Computed values

P-type carriers in tetragonal Li6WN4 (space group P42/nmc) was studied in HSE06 + SOC, where its thermopower S with 1e+18 carriers/cm³ at 900 K equals 778 μV K⁻¹, its thermopower S with 1e+19 carriers/cm³ at 900 K equals 580 μV K⁻¹, its thermopower S with 1e+20 carriers/cm³ at 900 K equals 384 μV K⁻¹ and its thermopower S with 1e+21 carriers/cm³ at 900 K equals 200 μV K⁻¹.
Within r2SCAN+U, NiGeTeO6 (space group P-31c) (at 300 K) is found to have a cubic-to-harmonic force ratio in percent at classical thermal displacements of 11, a four-phonon percentage of the total scattering rate of heat-carrying phonons of 5 and a percentage of lattice thermal conductivity from wave-like tunnelling of 2.
hexagonal PrCrGe3 (space group P63/mmc) was studied in r2SCAN meta-GGA, where its u_rms,∥c(Pr, 298 K) equals 0.098 Å, its u_rms,⊥c(Pr, 298 K) equals 0.089 Å, its u_rms,∥c(Cr, 298 K) equals 0.078 Å, its u_rms,⊥c(Cr, 298 K) equals 0.082 Å, its u_rms,∥c(Ge, 298 K) equals 0.095 Å and its u_rms,⊥c(Ge, 298 K) equals 0.078 Å.
Within r2SCAN meta-GGA, hexagonal CaNi3AgB (space group P6/mmm) is found to have an electron-phonon coupling parameter λ_ep of 0.16, a share of the total EPC constant due to the three lowest-frequency phonon branches of 12 %, a superconducting transition temperature of 0.00 K, a T_c (anisotropic) of 0.00 K, an electronic heat capacity coefficient renormalised by electron-phonon coupling of 4.8 mJ/(K² mol of formula units) and a D(E_F) including both spins of 0.29 per eV per atom.